First-principles data

| crystal | space group | functional | result |
|---|---|---|---|
| ordered MnSe$_{1.5}$S$_{0.5}$ | Pm | r2SCAN+rVV10 | worst-axis ρ$_{0λ}$ 49.3 ×10⁻¹⁶ Ω m²; charge-current spin polarization P$_{j}$ 85 % |
| Ru$_{2}$MgY$_{2}$ | P4/mbm | r2SCAN | worst-axis ρ$_{0λ}$ 32.8 ×10⁻¹⁶ Ω m²; charge-current spin polarization P$_{j}$ 3 % |
| ordered CaRh$_{2}$In$_{0.5}$Ga$_{1.5}$ | P$\bar{4}$m2 | r2SCAN | worst-axis ρ$_{0λ}$ 33.2 ×10⁻¹⁶ Ω m² |
| In$_{3}$Ti$_{4}$Hf$_{2}$N$_{3}$ | C2/c | r2SCAN | worst-axis ρ$_{0λ}$ 22.7 ×10⁻¹⁶ Ω m² |
| AuSr$_{2}$Sb$_{2}$ | C2/m | r2SCAN+rVV10 | worst-axis ρ$_{0λ}$ 589 ×10⁻¹⁶ Ω m² |
| Ni$_{3}$SnP$_{4}$O$_{16}$ | Pm | r2SCAN+U | worst-axis ρ$_{0λ}$ 508 ×10⁻¹⁶ Ω m²; charge-current spin polarization P$_{j}$ 100 % |
| Pd$_{2}$Mg$_{2}$La$_{3}$Si$_{4}$ | Immm | r2SCAN | worst-axis ρ$_{0λ}$ 50.4 ×10⁻¹⁶ Ω m² |
| CuNi$_{4}$La | P$\bar{6}$m2 | r2SCAN | worst-axis ρ$_{0λ}$ 17.5 ×10⁻¹⁶ Ω m²; charge-current spin polarization P$_{j}$ 27 % |
| Sc4MnRu5 | P4/mmm | r2SCAN | worst-axis ρ$_{0λ}$ 20.5 ×10⁻¹⁶ Ω m² |
| SnBeTh | P6$_{3}$/mmc | r2SCAN | worst-axis ρ$_{0λ}$ 46.6 ×10⁻¹⁶ Ω m² |
| NiZr$_{3}$Sc$_{3}$Te$_{2}$ | P$\bar{6}$2m | r2SCAN | worst-axis ρ$_{0λ}$ 39.5 ×10⁻¹⁶ Ω m² |
| Pr$_{2}$Ce$_{3}$LaN$_{6}$ | C2/m | r2SCAN | worst-axis ρ$_{0λ}$ 39.0 ×10⁻¹⁶ Ω m² |
| ZrNi2 | Cmcm | r2SCAN | worst-axis ρ$_{0λ}$ 19.5 ×10⁻¹⁶ Ω m² |
| ZnAg$_{6}$Mg$_{8}$ | R$\bar{3}$ | r2SCAN | worst-axis ρ$_{0λ}$ 11.6 ×10⁻¹⁶ Ω m² |
| MgIrGa3 | P21/m | r2SCAN | worst-axis ρ$_{0λ}$ 25.6 ×10⁻¹⁶ Ω m² |
| Sr3LaAl3TaO12 | Amm2 | r2SCAN | worst-axis ρ$_{0λ}$ 58.1 ×10⁻¹⁶ Ω m²; charge-current spin polarization P$_{j}$ -96 % |
| IrRhY | Imma | r2SCAN | worst-axis ρ$_{0λ}$ 22.1 ×10⁻¹⁶ Ω m² |
| Ga$_{3}$IrSr | I4mm | r2SCAN | worst-axis ρ$_{0λ}$ 18.6 ×10⁻¹⁶ Ω m² |
| Zr6Ga3C2N | C2/m | r2SCAN | worst-axis ρ$_{0λ}$ 97.6 ×10⁻¹⁶ Ω m² |
| Ag$_{3}$Te$_{2}$ | Ibam | r2SCAN | worst-axis ρ$_{0λ}$ 58.3 ×10⁻¹⁶ Ω m² |
| Pd$_{3}$Se | Immm | r2SCAN | worst-axis ρ$_{0λ}$ 14.9 ×10⁻¹⁶ Ω m² |
| ZnAu$_{2}$Ba$_{3}$ | Pnma | r2SCAN | worst-axis ρ$_{0λ}$ 59.5 ×10⁻¹⁶ Ω m² |
| Ru$_{3}$TaY$_{2}$ | Cmmm | r2SCAN | worst-axis ρ$_{0λ}$ 18.7 ×10⁻¹⁶ Ω m² |
| Au$_{13}$Ag$_{3}$ | Amm2 | r2SCAN | worst-axis ρ$_{0λ}$ 10.5 ×10⁻¹⁶ Ω m² |
| Rb$_{2}$KC$_{2}$O$_{6}$ | C2/m | r2SCAN | worst-axis ρ$_{0λ}$ 552 ×10⁻¹⁶ Ω m²; charge-current spin polarization P$_{j}$ -100 % |
| InZn$_{4}$Zr$_{5}$ | P4/mmm | r2SCAN | worst-axis ρ$_{0λ}$ 96.7 ×10⁻¹⁶ Ω m² |
| Ca5Pt4Au | P4/mmm | r2SCAN | worst-axis ρ$_{0λ}$ 29.1 ×10⁻¹⁶ Ω m² |
| V$_{3}$CP | Pnma | r2SCAN | worst-axis ρ$_{0λ}$ 18.9 ×10⁻¹⁶ Ω m² |
| ordered BaGa$_{2.5}$Al$_{1.5}$ | P$\bar{4}$m2 | r2SCAN | worst-axis ρ$_{0λ}$ 66.4 ×10⁻¹⁶ Ω m² |
| Ag$_{2}$PtSr$_{6}$ | P2$_{1}$/c | r2SCAN | worst-axis ρ$_{0λ}$ 51.8 ×10⁻¹⁶ Ω m² |
| AuSrBaGe$_{3}$ | Fmmm | r2SCAN | worst-axis ρ$_{0λ}$ 149 ×10⁻¹⁶ Ω m² |
| Ba8AsN4 | C2/m | r2SCAN+rVV10 | worst-axis ρ$_{0λ}$ 487 ×10⁻¹⁶ Ω m²; charge-current spin polarization P$_{j}$ -6 % |